Computed values

Within r2SCANh, monoclinic O36 Pd1 Si12 Ti5 in C2, monoclinic is found to have a magnetization M of 0.00 μB per atom.

MgHf2N3 in Pnma was studied in r2SCAN, where its magnetization M equals 0.00 μB per atom.

orthorhombic Cu2 O5 Sc2 in Pna2$_{1}$, orthorhombic was studied in PBEsol, where its magnetization M equals 0.00 μB per atom.

Within r2SCAN+rVV10, orthorhombic Al1 Ca1 Tb1 Te4 in Pnma, orthorhombic (remark: 4f moments left out) is found to have a magnetization M of 0.00 μB per atom.